crystal	system	theory	Al-Cl internuclear distance for the bond formed in going from reactants to products [Å]	Al-Cl Mayer bond order (bond formed by the reaction)
reactant complex (RC) for the ligand-exchange reaction YCl3 + AlH(CH3)2 → YHCl2 + Al(CH3)2Cl in the gas phase	spin-zero state	ωB97X-D3(BJ)	2.35	0.54